DFT results

transition-state theory on HSE06-D3(BJ)//r2SCAN+rVV10 run on amorphous SiO₂ with 4.1 OH/nm², reaction O-H* + Mo(MeCp)(CO)2(NO) → O-Mo(CO)2(NO)* + MeCpH (Mo(MeCp)(CO)2(NO) = dicarbonyl(methylcyclopentadienyl)(nitrosyl)molybdenum), 1.45 nm² cell, gas at 10 Pa (remark: not checked against measurements; one patch of a glass that a learned potential made; the slab has a lower form) finished: Ea,des of the gaseous product at 250 °C (Arrhenius) = 0.82 eV, log10(k_des/s⁻¹) of the gaseous product at 250 °C = 9.7